Simulation summary

We ran HSE06 on r²SCAN geometries on an O atom (bonded to 1 In and 2 Ga at 1.83 to 2.44 Å) in amorphous In-Ga mixed oxide with a molar In-to-Ga ratio of 1:2 (undefected host, quenched structure no. 2) (remark: such values missed their lab check; a learned potential made the glass) and found that its ¹⁷O C_Q is 4.79 MHz.
We ran HSE06 on r²SCAN geometries on the nearest metal to an H on metal at interstitial H (charge -1) in amorphous In-Ga-Zn-O (In:Ga:Zn = 1:3:6) (remark: such values missed their lab check; a learned potential made the glass; some sites include a lasting rearrangement of the glass; most sites probably have a lower form) and found that its arithmetic mean of the unsigned ⁶⁷Zn quadrupole couplings C_Q (eQV_zz/h) at 9 such zinc sites is 17.8 MHz, its unsigned ⁶⁷Zn QCC (C_Q), min. over 9 Zn sites is 11.1 MHz, its max abs(C_Q) of ⁶⁷Zn over 9 sites where the atom is Zn is 28.7 MHz, its 1σ dispersion in the magnitude of C_Q (e²qQ/h) for ⁶⁷Zn over 9 zinc sites is 5.4 MHz, its magnitude of the ⁷¹Ga quadrupole coupling constant C_Q, averaged over 7 sites where the metal is Ga is 20.6 MHz and its lower end of the range of unsigned ⁷¹Ga quadrupole couplings C_Q at 7 such gallium sites is 13.9 MHz.
We ran transition-state theory on optB88-vdW//r²SCAN+rVV10 on tetrakis(dimethylamido)hafnium adsorbed on a full inhibitor layer of acetylacetone (enol) (bound by Hacac → C5H7O2* + ½ H2; 2.4 per nm²), less one molecule per cell, on clean (111) facet of Pt (lateral cell area: 1.67 nm²) (remark: not checked against measurements; with estimated vibrations) and found that its Arrhenius E_des for intact molecular desorption at 250 °C is 1.23 eV, its log10 of the molecular desorption rate constant in s⁻¹ at 150 °C is 4.4, its log10 of the molecular desorption rate constant in s⁻¹ at 250 °C is 7.2 and its log10 of the molecular desorption rate constant in s⁻¹ at 350 °C is 9.1.
We ran HSE06 on r²SCAN+rVV10 geometries on ZrO2 (polar orthorhombic Pca2₁) doped with Sc on 6.25% of the cation sublattice and charge-balanced by vacancies on 1.56% of O sites ((111) film, +2% biaxial strain, one Zr30Sc2O63 SQS, lowest-barrier unconstrained switching path found, 32 f.u.) and found that its calculated band gap E_g (at the transition state) is 5.3 eV.
We ran transition-state theory on ωB97M(2)//PBE0-D3(BJ) on the gas-phase reaction TiF4 + NH3 → TiF3(NH2) + HF (remark: not checked against measurements; the saddle lies below the separated products; the barrier from the reactants' complex may be much higher) and found that its log10 of the reaction frequency per molecule (s⁻¹) in 100 Pa of co-reactant at 200 °C is -5.6, its log10 of the reaction frequency per molecule (s⁻¹) in 100 Pa of co-reactant at 300 °C is -4.0 and its log10 of the reaction frequency per molecule (s⁻¹) in 100 Pa of co-reactant at 400 °C is -2.9.
When an oxygen vacancy in a stack of a-HfO2 between two Ti3AlC(001) electrodes (distance to the outermost electrode plane 7.0 Å, interface 1, in am-HfO2, coordination 4 Hf, sheet density 7.2×10¹³ cm⁻²) is calculated with r²SCAN (remark: one site in one model; the oxide holds a little charge at the Fermi level), the defect charge state q at the Fermi level of the electrode is 0.00 e.
When N(CH3)2-covered W(110) (simulation cell of 1.14 nm² in the surface plane) is calculated with r²SCAN+rVV10//rev-vdW-DF2, the adsorbate formation energy, averaged over all adsorbates at 0.9/nm², with respect to CH4(g), NH3(g) and H2(g) is 0.57 eV, the adsorbate formation energy, averaged over all adsorbates at 1.8/nm², with respect to CH4(g), NH3(g) and H2(g) is 0.57 eV, the adsorbate formation energy, averaged over all adsorbates at 2.6/nm², with respect to CH4(g), NH3(g) and H2(g) is 0.62 eV, the adsorbate formation energy, averaged over all adsorbates at 3.5/nm², with respect to CH4(g), NH3(g) and H2(g) is 0.62 eV and the adsorbate formation energy, averaged over all adsorbates at 5.3/nm², with respect to CH4(g), NH3(g) and H2(g) is 0.99 eV.
We ran r²SCAN+rVV10 on anatase TiO2(101) without adsorbates (lateral cell area of 1.16 nm²) and found that its slab VBM vs. vacuum is -7.74 eV and its slab E_C relative to the vacuum level is -5.00 eV.
When gaseous RuO3(CH3O)(OH) is calculated with ωB97X-D3(BJ) (remark: a species has a lower, rearranged form), the dipole moment is 1.81 D.
We ran transition-state theory on optB88-vdW//r²SCAN+rVV10 (no better than guessing on published processes) on the initial uptake of tricarbonyl(trimethylenemethane)ruthenium with no inhibitor on bare Ir(111) versus amorphous SiO2 with 4.1 OH per nm² (precursor at 10 Pa) (remark: r2SCAN+rVV10 missed its lab check on sticking probabilities; first steps on ideal surfaces, not a film's selectivity; one patch of a glass that a learned potential made; the limits are for a further step that takes 1 s or no time; the reference surface relaxed to a lower form; the slab has a lower form; this approach missed its lab check on selectivity; uptake on Ir(111) may be too high) and found that its lower bound on the base-10 logarithm of the uptake rate on Ir(111) relative to SiO2 at 250 °C is 4.7, its lower bound on the base-10 logarithm of the uptake rate on Ir(111) relative to SiO2 at 350 °C is 4.8, its upper estimate of log10 of the uptake rate on Ir(111) relative to SiO2 at 250 °C is 6.9 and its upper estimate of log10 of the uptake rate on Ir(111) relative to SiO2 at 350 °C is 8.7.
We ran ωB97X-D3(BJ) on gaseous ScI (name: scandium monoiodide) (remark: a ground state's spin is unsure) and found that its scandium–iodine distance is 2.663 angstrom.
When Cl_{O} in bixbyite indium sesquioxide (Ia-3, cubic) (charge state +1, free-carrier scattering neglected, defect concentration 1 × 10²⁰ cm⁻³) is calculated with HSE06 (partly with r²SCAN force constants) + T-matrix and Boltzmann transport (remark: the same calculation in r2SCAN missed its lab check on dopants that give free carriers; the defect's scattering is probably a little low), the lattice contribution to the thermal conductivity at 200 K is 18.7 W/m-K, the lattice contribution to the thermal conductivity at 400 K is 8.61 W/m-K and the lattice contribution to the thermal conductivity at 600 K is 5.90 W/m-K.
We ran transition-state theory on rev-vdW-DF2//r²SCAN+rVV10 (no better than guessing on published processes) on the initial uptake of dichlorobis(cyclopentadienyl)hafnium after the inhibitor (dimethylamino)trimethylsilane (100 Pa; a layer with a one-molecule gap in each cell wherever it stays) on clean W(110) vs. a-Si3N4 bearing 4.3 NH2/nm² and 4.3 NH/nm² (gas-phase precursor at a pressure of 10 Pa) (remark: this method missed its lab check on sticking probabilities; first steps on ideal surfaces, not a film's selectivity; one patch of a glass that a learned potential made; the limits are for a further step that takes 1 s or no time; the reference surface relaxed to a lower form; the slab has a lower form; this approach missed its lab check on selectivity; uptake on W(110) may be too high) and found that its lower bound on the base-10 logarithm of the uptake rate on W(110) relative to Si3N4 at 250 °C is 6.3, its lower bound on the base-10 logarithm of the uptake rate on W(110) relative to Si3N4 at 350 °C is 3.2, its upper estimate of log10 of the uptake rate on W(110) relative to Si3N4 at 250 °C is 7.3 and its upper estimate of log10 of the uptake rate on W(110) relative to Si3N4 at 350 °C is 7.0.
We ran r²SCAN on an O atom (bonded to 2 In and 2 Zn; 3.07 Å from the defect) at an O vacancy holding two H (charge +2; as one H on metal and a hydroxyl; the missing O was bonded to 2 Ga and 1 Zn; nearest metals Ga at 1.8 Å, Zn at 1.9 Å, Ga at 2.0 Å, Ga at 3.2 Å and Ga at 3.4 Å) in amorphous In-Ga-Zn-O (In:Ga:Zn = 1:1:4) (remark: not checked against measurements; a learned potential made the glass; without the cell's charged background, about 0.2 eV higher per unit of positive charge; with the core hole its sign may differ) and found that its O 1s BE shift (initial state only) vs. mean O BE of the defect-free film is 0.08 eV and its initial-state O 1s core-level binding energy shift relative to the same atom in the defect-free structure is -0.01 eV.
When Ru(EtCp)2 adsorbed on bare Mo(110) (not dissociated, surface concentration 0.89E14 cm-2) is calculated with r²SCAN+rVV10 (remark: this method missed its lab check; partly dissociated, with a bond stretched by over 18%), the E_ads (negative for stable adsorption) is -3.07 eV.
We ran scalar-relativistic r²SCAN on an isolated pair of neutral V and Ta atoms (lowest electronic state found, head-on collision, by centre-of-mass energy) (remark: not checked against measurements) and found that its internuclear separation at closest approach for E = 300 eV is 0.832 angstrom, its internuclear separation at closest approach for E = 1000 eV is 0.622 angstrom and its internuclear separation at closest approach for E = 3000 eV is 0.4474 angstrom.
When Al_{C} in 3C-silicon carbide (+3 charge state with 2 unpaired spins, aluminum displaced to an interstitial-like position next to its vacated site, excluding scattering by free carriers) is calculated with r²SCAN + T-matrix and Boltzmann transport (remark: this method missed its lab check on dopants that give free carriers; the defect's scattering is probably a little low; leaves out scattering by the defect's spin or reorientation; may not be converged in the phonon mesh), the critical defect density n_c for a 10% loss of lattice thermal conductivity (LTC) at 300 K is 1.9e+18 cm^-3 and the critical defect density n_c for a 50% loss of lattice thermal conductivity (LTC) at 300 K is 3.6e+19 cm^-3.
We ran r²SCAN ΔSCF on the Sn_{In}–V_{Ga} pair in IGZO (InGaZnO4) (P2/m, monoclinic) (Ga and Zn ordered in rows, charge -2, on the In site with 6 O at 2.17 to 2.23 Å, atom: Sn with 6 O at 2.03 to 2.16 Å, part of the defect) (remark: such values missed their lab check, which had only other elements) and found that its ΔE_B(Sn 3d) relative to Sn_Ga (q = +1) is -1.22 eV, its initial-state term of ΔE_B(Sn 3d) (reference: Sn on the Ga site, defect charge +1) is -1.19 eV and its final-state relaxation contribution to the Sn 3d BE shift (reference: Sn on the Ga sublattice at charge +1) is -0.03 eV.
When N on Ga's site in wurtzite GaN (P63mc) (net spin 1 μB at charge +3 and 0 μB at charge +2) is calculated with DD-r²SCAN (remark: such values missed their lab check), the vertical emission energy for radiative electron capture at charge state +3 is 2.36 eV and the vertical photoionisation energy for hole release from charge state +3 is 1.33 eV.
We ran transition-state theory on optB88-vdW//r²SCAN+rVV10 on butylphosphonic acid adsorbed on amorphous WO3 with 4.1 OH/nm² (model of the native oxide on W) (lateral cell area: 1.46 nm²) (remark: not checked against measurements; one patch of a glass that a learned potential made) and found that its Arrhenius E_des for intact molecular desorption at 250 °C is 1.74 eV, its log10 of the molecular desorption rate constant in s⁻¹ at 150 °C is -0.9, its log10 of the molecular desorption rate constant in s⁻¹ at 250 °C is 3.1, its log10 of the molecular desorption rate constant in s⁻¹ at 350 °C is 5.8 and its log10 of the molecular desorption rate constant in s⁻¹ at 450 °C is 7.7.
When Ru_{Al} in B3 aluminum arsenide is calculated with r²SCAN with HSE06 band edges (remark: such peaks were too low in GaN), the E_em (radiative e⁻ capture, initial charge +1) is 0.84 eV.
We ran r²SCAN-D4//ωB97X-D3(BJ) on the gas-phase electron-impact dissociative ionization TaF2(NH2) + e⁻ → F⁺ + TaF(NH2) + 2e⁻ (remark: not checked against measurements; a ground state's spin is unsure) and found that its thermochemical onset at 0 K is 24.03 eV.
When vacant O site near the boundary between non-crystalline HfO2 and non-crystalline InGa3Zn2O8 (1.0 Å into the amorphous HfO2 from interface 1, total charge 0, reaction: the O vacancy + H2 → 2 H on its cations) is calculated with HSE06 (remark: one path at one site in one model; the H2 is bound to the site; an end point may not be fully relaxed; more than one step, with one saddle converged; not checked against measurements), the energy of the transition state with respect to the neutral site plus free H2 is 0.19 eV.
We ran transition-state theory on HSE06-D3(BJ)//r²SCAN+rVV10 on the ligand transfer F* + TiCl4 → Cl* + TiFCl3, which hands Cl to a top Zr atom (originally bonded to 5 F and 3 O) on m-ZrO2(-111) fluorinated to 18.0 F per nm² (lateral cell area of 1.33 nm²) (remark: r2SCAN+rVV10 missed its lab check on barriers; a higher saddle may lie on the way; a lower path may exist; the products lie above the transition state; the starting site has a lower form; the surface is metastable, as it has a lower form) and found that its log10 r (r in s⁻¹ per free site) from the gas phase at 1 Torr, 150 °C is 2.5, its log10 r (r in s⁻¹ per free site) from the gas phase at 1 Torr, 250 °C is 2.1, its log10 r (r in s⁻¹ per free site) from the gas phase at 1 Torr, 350 °C is 1.8, its log10 k_ads→TS (s⁻¹) at 150 °C, adsorbed state as reactant is 3.2, its log10 k_ads→TS (s⁻¹) at 250 °C, adsorbed state as reactant is 5.2 and its log10 k_ads→TS (s⁻¹) at 350 °C, adsorbed state as reactant is 6.5.
We ran ωB97M(2) with measured sublimation enthalpies and rev-vdW-DF2's formation energy of the solid on the reaction Nb(CH3)3Cl2(g) + 19/2 SiHCl3(g) → NbSi2(s) + 3 SiCl3CH3(g) + 9/2 SiCl4(g) + 3 H2(g) + 7/2 HCl(g) (remark: the same calculation in ωB97M-V missed its lab check) and found that its reaction enthalpy at 298 K is -2.50 eV.
We ran HSE06 on the V_{O}–V_{Si} pair in hafnium orthosilicate (HfSiO4) (I4_1/amd, tetragonal) (charge -1, spin 1/2, about C1 symmetry, nucleus: O with 2 Hf at 1.92 to 1.99 Å, 2.58 Å from the atom with the most spin) (remark: this charge is never the stable one) and found that its ¹⁷O A_iso is -10.3 MHz, its A_dip(¹⁷O) (A∥ = A_iso + 2A_dip) is -3.95 MHz, its C_Q(¹⁷O) is 1.84 MHz, its EFG asymmetry parameter η is 0.19, its local spin population from Voronoi analysis is 0.020 electrons and its s-projected spin magnetization within the atom's PAW sphere is 0.001 electrons.
We ran rev-vdW-DF2 on SiMe3Cl adsorbed on Ru(0001), with a quarter layer of O in hcp hollows (2×2) (not dissociated, surface concentration 0.99E14 cm-2) (remark: not checked against measurements; at best metastable, as a reacted form is lower in r2SCAN+rVV10) and found that its E_ads (negative for stable adsorption) is -0.83 eV.
When monoclinic HfO2 (space group P21/c) in which aluminum substitutes for 6.25% of the cations, filling one by one consecutive cation layers normal to b of the polar phase, and 1.56% of the oxygen sites are left empty to compensate (Hf30Al2O63 cell at its equilibrium lattice parameters) is calculated with r²SCAN+rVV10, the effective coordination number of Al is 4.6, the average bond distance of Al to its bonded neighbors is 1.887 angstrom, the effective coordination number of Hf is 6.5, the average bond distance of Hf to its bonded neighbors is 2.117 angstrom, the effective coordination number of O is 3.3 and the average bond distance of O to its bonded neighbors is 2.102 angstrom.
We ran PBE0-D3(BJ)/SMD//B3LYP-D4 on the aqueous cleavage of the Si-C bond of Si(CH2SiH3)2F-CH2SiH3 (a cluster model of SiC or SiCO) by water (3 further explicit waters, in pure water, associative path) (remark: this method missed its lab check) and found that its Gibbs free energy of the reactant complex relative to the separated reactants at 25 °C is 20.0 kJ/mol, its ΔG‡(TS1) vs. separated reactants (Si–O formation, 25 °C) is 119.3 kJ/mol, its free energy of intermediate 1 (adduct) at 25 °C with respect to the separated reactants is 110.0 kJ/mol, its Gibbs free energy of the second intermediate (adduct) relative to the separated reactants at 25 °C is 109.6 kJ/mol, its Gibbs energy of the third transition state relative to the separated reactants (Si-C breaks and 2 H transfers, 25 °C) is 177.3 kJ/mol and its Gibbs free energy change from the separated reactants to the product complex at 25 °C is -64.9 kJ/mol.
When the reaction As-As + H2O → As-OH + H-As of one molecule with one As-As bond in vitreous As2Se3 (at one 2.55 Å bond picked as typical, with the attacked As bonded to 2 Se and 1 As, and the leaving As to 2 Se and 1 As at angles of 101° and 103° to the bond) is calculated with r²SCAN+rVV10 (remark: a learned potential made the glass), the calculated zone-center band gap of the bare supercell before adding the molecule is 1.32 eV and the calculated HOMO–LUMO gap of the reactant-complex cell at Γ is 1.30 eV.
When Si_{i} in sphalerite zinc telluride is calculated with HSE06 (remark: a lower state may be missing; the guest may have taken a host atom's site; a further charge may be stable; this method missed its lab check), the lowest charge state that is stable is -2 e.
When the vapor-phase conversion of SiCl4 and Al(C2H5)3 into SiCl3CH2CH3 and Al(C2H5)2Cl by exchange of ligands is calculated with r²SCAN-D4//ωB97X-D3(BJ) (remark: not checked against measurements), the ΔH of reaction at 298 K is -116.2 kJ/mol.